First-principles data

| compound | system | theory | remark | result |
|---|---|---|---|---|
| alpha-Al2O3 | Y atom occupying an Al lattice site neighboring a F atom occupying an O lattice site, charge 0, spin 1/2, about C1 symmetry, nucleus: F with 2 Al at 1.72 to 1.86 Å and 1 Y at 2.12 Å, part of the defect, 2.12 Å from the atom with the most spin | PBEsol on HSE06 geometries | this charge is never the stable one | N↑ − N↓ in the atom's Voronoi cell 0.108 electrons |
| MoOCl3* → MoOCl2* + Cl* on Mo(110) precovered with 10.7 Si/nm² | supercell area of 1.12 nm² | harmonic transition-state theory on optB88-vdW//rev-vdW-DF2 | the same calculation in rev-vdW-DF2 missed its lab check on clean surfaces' barriers; the surface itself rearranges; may be too fast, as any rise to the separated fragments isn't counted | log₁₀ of the forward rate constant kf (s⁻¹) at 200 °C 10.2; log₁₀ of the forward rate constant kf (s⁻¹) at 300 °C 10.7; log₁₀ of the forward rate constant kf (s⁻¹) at 400 °C 11.1 |
| diffusion of the pair of substitutional Mo and a vacancy on Ti sites along the (011) twin boundary in C54 TiSi2 | axis convention a < b < c (shortest to longest) | RPBE | not checked against measurements; a path might leave an antisite behind | migration barrier along [100] 4.68 eV; excess migration barrier over bulk for the easiest direction -0.73 eV; migration barrier in the easiest direction minus the bulk's, plus the segregation energy -1.06 eV |
| clean β-Si3N4(0001) surface | C atom (in CF2; bonded to 2 F, and to N of the surface) of reacted CF4 (split into CF2 (on N) and 2 × F (on Si)), adsorption density 0.67 nm⁻² | r²SCAN on r²SCAN+rVV10 geometries | the surface is metastable, as it has a lower form; other products may be lower | Q_Bader of C (ground state) 2.24 e |